First-principles data

r2SCAN run on Ta-W-Ru compound Ta2W3Ru2 [No. 166] finished: mass density = 16.72 g/cc, avg. NN distance rNN = 2.652 Å, unit cell dimension a = 4.490 Å, c-axis lattice parameter = 19.04 Å, average Ru-site bond length (8 nearest neighbors) = 2.738 Å
DD-r²SCANH run on ordered ZnTe0.25S0.75 [No. 6] (remark: doubtful: the cells may differ in a second way, such as a distortion that only some of them made, so their differences needn't come from the stated change) finished: calculated band gap = 2.50 eV
HSE06 run on CaGaAlSe2S2 [No. 4], +0.8% biaxial strain in the (010) plane finished: calculated band gap = 2.36 eV
PET-OMat-S (machine-learned potential) run on Al2Tl2SSe3 [P3m1], -3% biaxial strain in the (0001) plane, other dimensions held finished: minimum optical phonon frequency ω_min at the Γ point (imaginary modes negative) = 31.66 cm^-1
HSE06 run on Nb2CSi [P63/mmc] finished: volume = 13.7 Å3/atom
PBEsol run on CsAuF6 (cesium gold fluoride) [No. 166], -0.5% biaxial strain in the (0001) plane finished: minimum optical phonon frequency ω_min at the Γ point (imaginary modes negative) = -30.52 cm^-1
PBEsol run on ordered LaYP0.5Sb0.5Bi [No. 10] finished: volume = 30.1 Å3/atom
PBEsol run on BeAg2TiS4 (beryllium silver titanium sulfide) [No. 121], -1% uniaxial strain along [100] (remark: without LO-TO splitting) finished: highest-frequency Γ mode without LO–TO splitting = 481 cm^-1
optB88-vdW run on rock-salt InN, -1.5% uniaxial strain along [110] finished: minimum optical phonon frequency ω_min at the Γ point (imaginary modes negative) = 239.0 cm^-1
optB88-vdW run on ordered Ba0.25Sr0.25Ca0.5N2 [No. 3] finished: near-Fermi-level density of states (DOS, window half-width ≈ 0.4 eV) = 0.492 states/eV per atom
PET-OMAD-S (machine-learned potential) run on Rb2SnZn2Te4 (rubidium tin zinc telluride) [No. 12] finished: Voigt–Reuss–Hill shear modulus = 12.24 GPa, Hill-averaged Young's modulus = 30.92 GPa, Poisson's ratio (Hill) = 0.264, longitudinal wave velocity of the polycrystalline aggregate = 2.709 km s⁻¹, transverse elastic wave velocity in the polycrystal = 1.536 km s⁻¹, ΘD (elastic) = 158.3 K
MACE-MPA-0 (machine-learned potential) run on A15 Ta3Au finished: E_form = -0.04 eV atom⁻¹
r2SCAN run on NbCu2Al [P63/mmc] finished: near-Fermi-level density of states (DOS, window half-width ≈ 0.2 eV) = 0.294 states/eV per atom
r²SCAN+SOC run on TaV4W [F-43m] finished: volume = 14.5 Å3/atom
PBE0 run on In5AlP6 (indium aluminum phosphide) [No. 146] finished: calculated min. direct gap = 2.478 eV
N12 run on ordered Al0.25In0.75N [No. 215] finished: volume = 13.9 Å3/atom